Calculated properties

reaction Ti(HN(CH3)2)(NH2)(Cp)* → Ti(NH2)(Cp)* + HN(CH3)2* on N/Ti-terminated TiN(100) by optB88-vdW//rev-vdW-DF2 (remark: the same calculation in rev-vdW-DF2 missed its lab check) => activation barrier from the adsorbed reactant 0.23 eV
non-crystalline In–Ga–Zn oxide with [In]:[Ga]:[Zn] = 3:1:2, In atom (bonded to 6 O; 2.69 Å from the defect) at interstitial H (charge -1; as a hydroxyl; nearest metals Zn at 2.3 Å, In at 2.4 Å, In at 2.7 Å, In at 2.8 Å and In at 3.0 Å) by r²SCAN (remark: not checked against measurements; a learned potential made the glass; metals trap two of the electrons, and in HSE06 such forms are almost never as stable as charge +1; includes a lasting rearrangement of the glass; without the cell's charged background, about 0.2 eV higher per unit of positive charge; with the core hole its sign may differ) => initial-state In 1s binding-energy shift (relative to its element's mean in the defect-free film) 0.07 eV, initial-state In 1s binding-energy shift (relative to the same atom without the defect) 0.30 eV
scission of surface-bound CCCC into surface-bound CCC and a carbon adatom on the Si termination of NbSi2(10-12) by harmonic transition-state theory on RPBE//rev-vdW-DF2 (remark: the surface itself rearranges; a lower minimum than the products' lies just after the saddle) => log10 of the backward rate constant in s⁻¹ (300 °C, per site at unit coverages) 3.2
bare (110) face of tungsten, reaction [C4H11OSi]* + Hf(NMe2)4 → NMe2* + [C4H11OSi]Hf(NMe2)3* (Hf(NMe2)4 = tetrakis(dimethylamido)hafnium) at a full inhibitor layer of methoxytrimethylsilane (bound by SiMe3(OMe) → SiC4H11O* + ½ H2; 2.7 per nm²), 10 Pa gas pressure, 1.48 nm² cell by transition-state theory on rev-vdW-DF2//r2SCAN+rVV10 (remark: not checked against measurements; an unconfirmed saddle; the product can fall back, so it assumes a further step that takes 1 s; with estimated vibrations) => log10 of the net rate per site in s⁻¹, ignoring competing reactions (150 °C) -29.6, log10 of the net rate per site in s⁻¹, ignoring competing reactions (250 °C) -27.7, log10 of the net rate per site in s⁻¹, ignoring competing reactions (350 °C) -26.4
reaction Ru(acac)2(CO)2* + O* → Ru(acac)(CO)2* + CH3C(O)2CHC(CH3)O* on Ru(0001), acac: acetylacetonate by RPBE//rev-vdW-DF2 (remark: only an estimate, as no saddle converged) => activation barrier from the separately adsorbed reactants 0.81 eV
LaNi5P3 (space group Cmcm, no. 63), structure optimized with r2SCAN, axes chosen so that b > c > a by LAK + Boltzmann transport with a constant relaxation time (remark: the same calculation in r2SCAN missed its lab check on Hall coefficients for a constant mean free path) => ordinary weak-field Hall coefficient at 295 K (negative if electron-like) (field along a) 3.37 ×10⁻¹⁰ m³/C, ordinary weak-field Hall coefficient at 295 K (negative if electron-like) (field along b) 0.076 ×10⁻¹⁰ m³/C, ordinary weak-field Hall coefficient at 295 K (negative if electron-like) (field along c) 3.20 ×10⁻¹⁰ m³/C, ordinary weak-field Hall coefficient at 295 K (negative if electron-like) (averaged over directions) 2.22 ×10⁻¹⁰ m³/C
β-Si3N4(0001) surface terminated with 6.0 NH2 and 6.0 NH per nm², band of the symmetric N-H stretch of weakly hydrogen-bonded NH2 bonded to Si (one mode per cell) at the reacting site after the step N-H* + HfCp(NMe2)3 → N-Hf(C5H5)(NMe2)2* + HNMe2, A_cell = 1.5 nm² by GGA-PBEsol (remark: such values missed their lab check in r2SCAN+rVV10; the product may have lower forms) => harmonic wavenumber 3383 cm-1
α-AlF3(01-12) with one added AlF3 unit, ligand transfer F* + SiBr4 → Br* + SiFBr3, which hands Br to the added Al atom (originally bonded to 5 F), 1.92 nm² cell by ωB97M-V//r2SCAN+rVV10 (remark: r2SCAN+rVV10 missed its lab check on barriers; a higher saddle may lie on the way; a lower path may exist; the barrier may be largely the molecule's release from another site) => activation barrier (from the adsorbed state) 1.41 eV, transition-state energy (relative to the separated reactants) 0.69 eV, reverse barrier (from the adsorbed products) 1.19 eV, overall barrier (largest rise from any state to a later one, desorption included) 1.41 eV
gas-phase dissociative ionization e⁻ + Se(iPr)Cl → Se(iPr) + Cl⁺ + 2 e⁻ by r2SCAN-D4//ωB97X-D3(BJ) (remark: not checked against measurements) => thermochemical threshold energy at 0 K 15.76 eV
rutile titanium dioxide (space group P4_2/mnm, no. 136), Ti-site Ag (AgTi), total magnetic moment 0 μB for q = +1 and 1 μB for q = 0 by DD-r2SCAN (remark: the same atoms are lower as another defect; depends on the cell's size) => mass-weighted displacement ΔQ between the charge states (+1/0) 1.57 amu^½ Å, largest displacement of an atom between the charge states (+1/0) 0.12 Å
gas-phase abstraction reaction of SiH2Cl2 with SiH3 to give SiH2Cl and SiH3Cl by ωB97M-V//ωB97X-D3(BJ) => reaction enthalpy at 298 K 6.9 kJ/mol, Gibbs energy of reaction at 100 °C and 1 bar 3.5 kJ/mol, Gibbs energy of reaction at 200 °C and 1 bar 2.6 kJ/mol, Gibbs energy of reaction at 300 °C and 1 bar 1.8 kJ/mol, Gibbs energy of reaction at 400 °C and 1 bar 1.0 kJ/mol
NiO(100) at zero adsorbate coverage, reaction Ni* + TaCl5(g) → [1 Ta in Ni's place, with 3 Cl adsorbed]* + NiCl2(g) at a top Ni atom (originally bonded to 5 O), A = 1.38 nm² per surface cell by ωB97M-V//r2SCAN+rVV10 (remark: not checked against measurements) => reaction energy of the conversion -2.25 eV
reaction Ir(acac)3* → Ir(acac)2* + acac* on Ir(111) precovered with 1.9 acac per nm², 1.61 nm² cell, acac: acetylacetonate by rev-vdW-DF2 (remark: this method missed its lab check on clean surfaces' barriers; the barrier may be too high, as the path starts above the reactants' lowest state; DFT didn't follow the whole path) => activation barrier from the adsorbed reactant 2.05 eV, energy of the transition state relative to the gas-phase reactant 1.00 eV
non-crystalline In–Ga–Zn oxide with [In]:[Ga]:[Zn] = 2:2:1, In atom (bonded to 6 O; 2.61 Å from the defect) at interstitial H (charge +1; as a hydroxyl; nearest metals Ga at 2.3 Å, Ga at 2.5 Å, Ga at 2.5 Å, In at 2.6 Å and Zn at 3.0 Å) by r²SCAN (remark: such values missed their lab check, which had only other elements; a learned potential made the glass) => quadrupole coupling C_Q of ¹¹⁵In 138 MHz, field-gradient asymmetry η 0.72
α-quartz silica (space group P3_221, no. 154), interstitial F atom (F_i) by r²SCAN (remark: the spin is unsure; a lower state may be missing; the guest may have taken a host atom's site) => unpaired electrons (charge +1) 0.0
initially bare Pt(111), after adsorbing 7.5 Br per nm², 0.80 nm² cell by r2SCAN+rVV10 (remark: a rebuilt layer, which a real surface needn't reach; r2SCAN+rVV10's magnetism here may be an artefact) => mean Bader charge before the modification (lifted surface Pt bonded to 4 Br of the added atoms) -0.06 e, mean Bader charge after the modification (lifted surface Pt bonded to 4 Br of the added atoms) 0.40 e
single Ru adatom on Cu(111) with 0.25 ML Zn substituted into the top layer by r2SCAN+rVV10 (remark: this method missed its lab check on metal adatoms; the added element's arrangement is assumed) => adsorption energy from the free atom (negative if bound) -3.592 eV
4H-SiC (space group P63mc), Ga on Si's site, 4H polytype, charge 0, spin 1/2, on the hexagonal site of Si, about C1 symmetry, nucleus: Si with 4 C at 1.87 to 1.90 Å, 4.86 Å from the atom with the most spin by PBEsol on HSE06 geometries => net spin on the atom (in its Voronoi cell) 0.009 electrons
non-crystalline In–Ga–Zn oxide with [In]:[Ga]:[Zn] = 3:1:1, O atom (bonded to 4 In; 3.81 Å from the defect) at an O vacancy holding one H (charge +1; as H on metal; the missing O was bonded to 3 In and 1 Ga; nearest metals Ga at 2.0 Å, In at 2.3 Å, In at 2.4 Å, In at 2.5 Å and In at 2.9 Å) by r²SCAN (remark: such values missed their lab check; a learned potential made the glass) => quadrupole coupling C_Q of ¹⁷O -2.38 MHz, field-gradient asymmetry η 0.36
perovskite CaTiO3:Sn (2 Sn_Ti per 8 f.u.), single SQS, relaxed to zero stress by LDA (remark: not checked against measurements) => energy relative to 0.75 perovskite CaTiO3 + 0.25 perovskite CaSnO3 34.7 meV per formula unit
AlN:B (4.17 cat%), layered hexagonal structure with the layers fixed flat, in-plane lattice fixed to that of wurtzite (0001) at +2% biaxial strain, one Al46B2N48 special quasirandom structure by r²SCAN (remark: not checked against measurements) => energy relative to the wurtzite film 299.5 meV per formula unit
Ge-Si bond oxidation by H2O2 + H3O⁺ (aqueous, GeH2(SiH3)-SiH3 cluster as a model for SiGe), extra explicit H2O: 3, etchant: 1 M and preassociated, oxidation: single-step by ωB97M-V/SMD//B3LYP-D4 (remark: this method missed its lab check; probably too high, as this functional overestimates saddles with a long O-O bond; ωB97M-V's barriers for Ge and SiGe are far above those from measured etch rates) => gas-phase electronic part of the Gibbs energy barrier at 25 °C 57.5 kJ/mol, continuum solvation part of the Gibbs energy barrier at 25 °C 42.5 kJ/mol, zero-point part of the Gibbs energy barrier at 25 °C -4.4 kJ/mol, thermal enthalpy part of the Gibbs energy barrier at 25 °C 2.3 kJ/mol, entropic (-TΔS) part of the Gibbs energy barrier at 25 °C 45.8 kJ/mol
Ne–Sn pair (neutral atoms, isolated), collision: head-on, energy: CM frame, electronic state: lowest found by scalar-relativistic ωB97M-V (remark: not checked against measurements) => distance of closest approach (at 1000 eV) 0.498 Å, distance of closest approach (at 3000 eV) 0.3283 Å
amorphous InGaZnO4 of low density (4.75 g/cm³), O atom (bonded to 1 In, 1 Ga and 1 Zn; 3.09 Å from the defect) at interstitial H (charge -1; as H on metal; nearest metals Ga at 1.6 Å, In at 2.6 Å, Zn at 2.7 Å, In at 3.4 Å and Ga at 3.6 Å) by HSE06 on r2SCAN geometries (remark: such values missed their lab check; a learned potential made the glass; usually not the lowest form at this charge; the sign means little, as η is near 1) => quadrupole coupling C_Q of ¹⁷O 5.71 MHz
amorphous In-Zn-O with In:Zn = 5:1, H atom (neighbours In at 1.87 Å (which has 4 O), In at 2.03 Å (5 O); nearest O at 2.63 and 2.63 Å) at interstitial H (charge -1; as H on metal; nearest metals In at 1.9 Å, In at 2.0 Å, In at 2.7 Å, In at 2.9 Å and In at 3.4 Å) by LAK on r2SCAN geometries (remark: such values missed their lab check, which had only other elements; a learned potential made the glass; usually not the lowest form at this charge; includes a lasting rearrangement of the glass) => quadrupole coupling C_Q of ²H 0.051 MHz, field-gradient asymmetry η 0.34
β-ZrF4(100) with one added ZrF4 unit, reaction Zr* + PMe3(g) → Zr(PMe3)* at the added Zr atom (originally bonded to 6 F), 1.54 nm² cell by RPBE//r2SCAN+rVV10 (remark: not checked against measurements; a state may be metastable) => reaction energy of the ligand's uptake -0.60 eV
hydroxylated α-Al2O3(0001), with 15.3 bridging OH per nm², surface O atom (bonded to H and Al, and to P of the adsorbate; donating 2 H bonds to O; 0.5 Å above the adsorbate-free surface's top heavy atom) beside intact adsorbed PF5, coverage 0.73 per nm² by HSE06 ΔSCF on r2SCAN+rVV10 geometries (remark: its lab check passed, but had no case like this; at best metastable, as a reacted form is lower; a bond of the surface opens) => core-level O 1s binding energy (from the vacuum level of the adsorbate-free surface, calibrated to one measured line) 536.95 eV, core-level O 1s binding-energy shift (relative to the substrate's own line) 2.79 eV
clean CoSi2(111) with the surface stacking sequence Si/Co/Si, N atom (bonded to 2 C and Hf, and to Si of the surface; one of 3 alike) of intact adsorbed Hf(NEtMe)4, θ = 0.91 nm⁻² by PBEsol ΔSCF on r2SCAN+rVV10 geometries (remark: its lab check passed, but had no case like this) => core-level N 1s binding energy (from the Fermi level, calibrated to one measured line) 399.05 eV
gaseous ZrH2, name: zirconium dihydride by ωB97M-V without VV10//ωB97X-D3(BJ) (remark: not checked against measurements) => mean static electronic polarizability 12.6 Å³
tBuCOOH adsorbed on bare Cu2O(111), adsorbed as the whole molecule, 0.81 per square nanometre by r2SCAN+rVV10 => deformation energy of the surface 0.45 eV, deformation energy of the adsorbate 0.32 eV, interaction energy of the deformed adsorbate and surface -2.53 eV, nonlocal dispersion term of the adsorption energy -0.35 eV
glassy Si4O5N2, one HF molecule, lowest-energy solute site in one amorphous cell, centred 2.69 Å from the nearest atom of the solute-free host, minimum solute–host separation r(H–N) = 1.73 Å by r2SCAN+rVV10 (remark: not checked against measurements; a learned potential made the glass; for the intact gas, which may also react with the glass) => solution energy (from the free gas, negative if bound) -0.59 eV, zero-point correction to the solution energy 0.07 eV
polar orthorhombic (Pca21) HfO2 with Ti on 6.25% of the cation sites, (111) film at +3% biaxial strain, one quasi-random Hf30Ti2O64 cell, single domain, axis 1 the long one and 3 along the polarization as counted from fluorite by r2SCAN+rVV10 (remark: not checked against measurements; linear only in small strains) => piezoelectric constant d33,f of a clamped film (along its normal) 0.45 pm/V